{"formula": "Zn/W co-substituted anatase TiO2 with 1 Zn and 1 W on the Ti sublattice per 16 f.u.", "case": "most stable arrangement identified, unstressed, Pmm2 (No. 25)", "xc": "r2SCAN+rVV10", "remark": "not checked against measurements", "average Ti bond length [Å]": 1.943, "minimum first-shell bond length R_min of Ti [Å]": 1.854, "ECN of Ti": 5.9, "greatest distance of any Ti atom from its ideal site [Å]": 0.11, "average Zn bond length [Å]": 2.040, "minimum first-shell bond length R_min of Zn [Å]": 1.980}
{"formula": "(101)-oriented alpha-cristobalite SiO2 with 4.9 Q3 Si-OH surface sites per nm²", "case": "those unreacted O-H bonds that were held in place (6 per cell) around the step O-Hf(NEtMe)(OH)2* + H2O → O-Hf(OH)3* + HNEtMe (earlier: Hf(NEtMe)4 binds at O-H and loses NEtMe as HNEtMe, then H2O replaces the grafted group's NEtMe with OH, releasing HNEtMe (twice)), supercell cross-section 1.6 nm²", "xc": "finite-field PBEsol", "remark": "not checked against measurements; the product may have lower forms; each bond is taken as a local mode", "total IR intensity of their stretching modes after the reaction step (electric field normal to the surface) [km/mol]": 538}
{"formula": "a-InGaO (In:Ga = 1:5)", "case": "15 O atoms (those within 4 Å of the defect) at an O vacancy holding one H (charge +1; as H on metal; the missing O was bonded to 3 Ga; nearest metals Ga at 1.8 Å, Ga at 2.0 Å, Ga at 2.1 Å, Ga at 3.1 Å and Ga at 3.6 Å)", "xc": "r2SCAN meta-GGA", "remark": "not checked against measurements; a learned potential made the glass; without the cell's charged background, about 0.2 eV higher per unit of positive charge", "mean initial-state chemical shift in O 1s binding energy with respect to the same sites in the defect-free host [eV]": -0.06}
{"formula": "a-GaZnO (Ga:Zn = 1:2)", "case": "Zn atom (bonded to 4 O; 3.87 Å from the defect) at an O vacancy (charge +2; the missing O was bonded to 1 Ga and 2 Zn; nearest metals Zn at 1.8 Å, Ga at 1.9 Å, Zn at 2.2 Å, Ga at 3.1 Å and Zn at 3.4 Å)", "xc": "r2SCAN meta-GGA", "remark": "not checked against measurements; a learned potential made the glass; includes a lasting rearrangement of the glass; without the cell's charged background, about 0.2 eV higher per unit of positive charge; with the core hole its sign may differ", "initial-state ΔBE(Zn 1s) vs. the Zn mean in the defect-free film [eV]": 0.14, "Zn 1s BE shift (initial state only, same atom, defective minus pristine) [eV]": 0.06}
{"formula": "gas-phase dissociative ionization e⁻ + SiEt(OMe)3 → Si(OMe)3 + C2H5⁺ + 2 e⁻", "xc": "CCSD(T)//ωB97X-D3(BJ)", "remark": "not checked against measurements", "thermochemical onset at 0 K [eV]": 12.09}
{"formula": "thermal ALD of Al3Ti on Al-terminated Al3Ti(110) from TiF4, then AlH3(N(CH3)3)", "case": "doses: 10 Pa for 2 s then 100 Pa for 10 s, with 5 s purges", "xc": "a mean-field microkinetic model on r2SCAN+rVV10//rev-vdW-DF2 (worse than guessing on published processes)", "remark": "this model missed its lab check; some by-products' volatility is assumed; saturation is unsure, as dense layers rebuild the surface; the cycles deposit an excess of the co-reactant's metal, with solid AlF3 favoured; the co-reactant alone keeps depositing its own metal; not yet steady", "net Al GPC at 100 °C [atoms/nm²]": 9200, "net Ti GPC at 100 °C [atoms/nm²]": 0.0090}
{"formula": "a-InGaO (In:Ga = 2:1)", "case": "Ga atom (bonded to 4 O; 3.05 Å from the defect) at an O vacancy with one H 4.4 Å away (charge +1; as H on metal; the missing O was bonded to 1 In and 2 Ga; the metals nearest to the vacant site are Ga at 2.1 Å, Ga at 2.5 Å, In at 2.7 Å, In at 3.1 Å and Ga at 3.2 Å)", "xc": "r2SCAN meta-GGA", "remark": "not checked against measurements; a learned potential made the glass; without the cell's charged background, about 0.2 eV higher per unit of positive charge; with the core hole its sign may differ", "initial-state ΔBE(Ga 1s) vs. the Ga mean in the defect-free film [eV]": -0.06, "Ga 1s BE shift (initial state only, same atom, defective minus pristine) [eV]": 0.04}
{"formula": "tungsten mononitride (WN)", "sg": "Pm-3m", "case": "Cl in an interstitial position, Cl kicks out one N and occupies its site, Cl2 partial pressure of 1 bar, neglecting compound formation", "xc": "PBEsol on rescaled r2SCAN geometries", "remark": "not checked against measurements; the lowest interstitial has a host atom off its site, which may take a high barrier to reach; in the undisturbed crystal it would dissolve less, bind to vacancies much more strongly and perhaps move faster", "log₁₀ solubility of Cl (Cl/host atomic ratio) at 100 °C": -44.9, "log₁₀ solubility of Cl (Cl/host atomic ratio) at 400 °C": -26.8, "log₁₀ solubility of Cl (Cl/host atomic ratio) at 800 °C": -18.3}
{"formula": "sphalerite-structure AlN:(Be,Ti) with 8.33 at.% Be and 8.33 at.% Ti relative to all cations", "case": "σ = 0, single SQS configuration, Al40Be4Ti4N48", "xc": "HSE06 on r2SCAN+rVV10 geometries", "remark": "not checked against measurements", "E − E_wz [meV per formula unit]": 38.9}
{"formula": "O_i near the HfO2/GaN(0001) interface", "case": "0.5 Å into the GaN from interface 1, the Ga face, (0001), of GaN against HfO2, bonded to 4 Ga at charge +1, bonded to 1 Ga + 1 Hf + 1 N at charge 0, Fermi level at the VBM of GaN, against O2 molecules", "xc": "r2SCAN meta-GGA", "remark": "one site in one model; not checked against measurements", "E_f (q = 0) [eV]": 0.49}
{"formula": "amorphous InGaZnO4 of low density (5.24 g/cm³)", "case": "O atom (bonded to 2 In and 1 Zn; 3.50 Å from the defect) at interstitial H (charge +1; as a hydroxyl; nearest metals Zn at 2.4 Å, Zn at 2.4 Å, Zn at 2.7 Å, In at 2.8 Å and Ga at 2.9 Å)", "xc": "LAK on r2SCAN geometries", "remark": "such values missed their lab check; a learned potential made the glass; includes a lasting rearrangement of the glass", "oxygen-17 quadrupolar coupling C_Q [MHz]": 5.82}
{"formula": "clean monoclinic HfO2(-111) surface", "case": "one impact of a neutral 50 eV Ar atom, at 55° polar incidence onto a 0 K slab, trajectory passing 1.49 Å from O 0.6 Å below the top and 0.70 Å from Hf 0.9 Å below the top, depths measured from the host's highest atom, positive downward, negative above", "xc": "r2SCAN molecular dynamics", "remark": "one trajectory, not a mean", "projectile depth at 0.8 fs [Å]": -3.55, "projectile depth at 5 fs [Å]": -3.17, "projectile depth at 9.2 fs [Å]": -2.80, "projectile depth at 13.4 fs [Å]": -2.43, "projectile depth at 17.6 fs [Å]": -2.05, "projectile depth at 21.7 fs [Å]": -1.68}
{"formula": "LaF3(0001)", "case": "ligand transfer F* + SiF2Cl2 → Cl* + SiF3Cl, which hands Cl to a top La atom (originally bonded to 9 F), 1.33 nm² cell", "xc": "rev-vdW-DF2//r2SCAN+rVV10", "remark": "r2SCAN+rVV10 missed its lab check on barriers; a higher saddle may lie on the way; a more strongly bound state lies off this path; other bonds change too", "largest cumulative energy rise from any state to a later one on the reaction and desorption pathway [eV]": 0.40}
{"formula": "polar orthorhombic (Pca21) HfO2 with La on 3.12% of the cation sites and V on 3.12% of the cation sites", "case": "stress-free, one quasi-random Hf30LaVO64 cell, lowest unconstrained path found for polarization reversal in 32 formula units", "xc": "HSE06 on r2SCAN+rVV10 geometries", "remark": "not checked against measurements", "ΔE_sw (switching barrier) [meV per formula unit]": 33.9}
{"formula": "θ-alumina", "case": "Ga-Si pair (Ga_{Al}–Si_{Al}), charge 0, spin 1/2, on the Al site with 4 O at a mean 1.77 Å and the Al site with 4 O at a mean 1.77 Å, about C1 symmetry, nucleus: Si with 4 O at 1.66 to 1.72 Å, part of the defect and with the most spin", "xc": "PBEsol on HSE06 geometries", "remark": "this charge is never the stable one; the isotropic part lacks core polarization", "isotropic part of the ²⁹Si hyperfine tensor [MHz]": -337, "anisotropic HF interaction constant b for ²⁹Si (defined by A∥ = a + 2b) [MHz]": -19.4}
{"formula": "1L-Ga2S3 (α-In2Se3 type)", "case": "at +1% biaxial strain, in a form with both metals fourfold, on the polar form's lattice", "xc": "r2SCAN meta-GGA", "remark": "not checked against measurements", "energy relative to the polar phase [meV per 5-atom cell]": 54.00}
{"formula": "diamond-structure Si (Fd-3m) in which Se replaces 1.56% of the atoms (N_Se = 7.7×10²⁰ cm⁻³)", "case": "periodic charge-neutral doping, pristine r2SCAN lattice constants, SOC not included", "xc": "LAK on r2SCAN geometries", "remark": "not checked against measurements; its carriers are neither clearly free nor bound", "VBM shift upon doping, with host-core alignment [eV]": -0.092, "VBM spectral weight [%]": 97, "VBM weight on Se [%]": 1.8}
{"formula": "tetragonal Fe-doped BaTiO3 with the Fe_Ti–V_O pair sitting at its 180° (100) domain wall", "case": "a, b matched to SrTiO3, Q = +1 e, positions (0.5, 0.5, 0.5) and (0.5, 0.5, 0) relative to the paraelectric parent cell, defect density 1 per 65 Å² of wall", "xc": "LDA on r2SCAN+rVV10 geometries", "remark": "not checked against measurements; one structure has almost no gap; the spin state differs between the structures; the defect partly reverses its neighbours; uncorrected for its images' field, which can attract the wall", "trapping energy of the defect at the domain wall, positive if attractive [eV]": 0.022, "unsigned energy difference of the defect between the two domains [eV]": 0.052}
{"formula": "reactant complex of the gas-phase ligand exchange Cu(hfac)(cod) + BH3 → CuH(cod) + BH2OC(CF3)(CHC(CF3)(O))", "case": "singlet; cod: 1,5-cyclooctadiene, hfac: hexafluoroacetylacetonate", "xc": "ωB97X-D3(BJ)", "interatomic distance R(Cu-O) for the bond cleaved during the reaction [Å]": 2.04, "Mayer bond order of the Cu–O bond broken in the reaction": 0.55, "interatomic distance R(B-H) for the bond cleaved during the reaction [Å]": 1.22, "Mayer bond order of the B–H bond broken in the reaction": 0.91, "Cu–H separation for the bond created by the reaction [Å]": 2.68, "Cu-H Mayer bond order (bond formed by the reaction)": 0.03}
{"formula": "cubic indium oxide", "case": "Ga-N pair (Ga_{In}–N_{O}), charge 0, spin 1/2, on the In site with 6 O at a mean 2.19 Å, about C1 symmetry, nucleus: In with 5 O at 2.17 to 2.21 Å and 1 N at 2.25 Å, 2.25 Å from the atom with the most spin", "xc": "r2SCAN on HSE06 geometries", "¹¹⁵In nuclear quadrupole coupling constant [MHz]": 154, "Voronoi spin population of the atom [electrons]": -0.003}
{"formula": "gaseous SnCl3(OiPr)", "case": "name: trichloro(isopropoxo)tin", "xc": "G0W0@ωB97X-D3(BJ)//ωB97X-D3(BJ)", "ionization energy of occupied level 1, counted from the highest, degenerate levels grouped [eV]": 10.9}
{"formula": "a-InZnO (In:Zn = 1:5)", "case": "O atom (neighbours Zn at 1.92 Å (which has 3 O), Zn at 1.94 Å (4 O), In at 2.13 Å (6 O); 3.17 Å from the defect) at interstitial H (charge -1; as H on metal; nearest metals Zn at 1.7 Å, Zn at 1.7 Å, Zn at 1.7 Å, Zn at 3.3 Å and Zn at 3.4 Å)", "xc": "HSE06 on r2SCAN geometries", "remark": "such values missed their lab check; a learned potential made the glass; usually not the lowest form at this charge", "oxygen-17 quadrupolar coupling C_Q [MHz]": -2.00, "quadrupole asymmetry parameter η": 0.76}
{"formula": "TS of the protolysis WCl5(g) + PH3(g) → W(PH2)Cl4(g) + HCl(g)", "case": "along the doublet reaction coordinate", "xc": "ωB97X-D3(BJ)", "interatomic distance R(W-Cl) of the cleaving bond [Å]": 2.64, "Mayer bond index of the breaking W···Cl bond": 0.48, "interatomic distance R(H-P) of the cleaving bond [Å]": 1.79, "Mayer bond index of the breaking H···P bond": 0.37, "W···P separation in the nascent bond [Å]": 2.52, "W–P Mayer bond order (forming bond)": 0.87}
{"formula": "a single Ru adatom on Pt(111) under 3% of biaxial tension", "xc": "transition-state theory on r2SCAN+rVV10 with PBEsol's prefactor", "remark": "not checked against measurements; the slab's magnetism may be an artefact; the prefactor is assumed, and may be tenfold off", "rate constant k_ex(25 °C) per path for exchange with a surface atom [s⁻¹]": 0.016, "rate constant k_ex(100 °C) per path for exchange with a surface atom [s⁻¹]": 13, "rate constant k_ex(250 °C) per path for exchange with a surface atom [s⁻¹]": 26000, "rate constant k_ex(400 °C) per path for exchange with a surface atom [s⁻¹]": 1.8e+06}